Computed values

According to DFT (PBEsol), Ti2Ir3Zn (space group C2/m, No. 12) has a volume per atom of 14.2 Å³ per atom.
According to r2SCAN meta-GGA, Rb2Cu2TeS (001) (space group Pmmn, No. 59) has an E_vac − E_VBM of 3.41 eV.
According to r2SCAN+U, SrNi4O8 (01-15) (space group R-3m, No. 166) has a surface formation energy of 0.88 J m-2.
At the HSEsol level, Na20Ag4Ge7RuSe28 (space group P1, No. 1) shows a computed band gap of 1.51 eV.
At the r2SCAN+rVV10 level, the (111) surface of Mg2CdTe3 (space group P42/mmc) shows an E_vac − E_VBM of 5.69 eV.
According to r2SCANh, Ge23N32Te (space group R-3m, No. 166) (non-spin-polarized) has a formation energy of 0.04 eV/atom.
At the r2SCAN meta-GGA level, Sr16Hf15TeO48 (space group P1, No. 1) (elements: Sr and Te) shows a formation energy E_f of the most favorable Sr–Te swap defect of 1.89 eV.
According to r2SCAN meta-GGA, magnesium sulphate (space group I-4, No. 82) has a total magnetic moment per atom of 0.00 μ_B/atom.
According to r2SCAN meta-GGA, Co2AlSi2 (space group P-3m1, No. 164) has a computed band gap of 0.00 eV.
At the r2SCAN+D4 level, Al4SbSiTe3 (space group C2/m, No. 12) (element: Te) shows an E_f(V_Te) at the surface of 3.49 eV.
At the r2SCAN meta-GGA level, Zn12Sn5Si7N24 (111) (space group C2, No. 5) (remark: may be polar) shows a surface formation energy of 2.24 J m-2.
At the r2SCAN+rVV10 level, InAl2Sb3 (space group P3m1, No. 156) shows a computed band gap of 1.16 eV.